DFT results

CaNi$_{4}$O$_{8}$ in R$\bar{3}$m, (0001) plane strained biaxially by -3.6%, remaining dimensions unchanged | PBE | mean distance to the nearest neighbour 1.919 Å | shortest distance from Ni to its first shell of neighbours 1.877 Å | longest distance from Ni to its first shell of neighbours 1.943 Å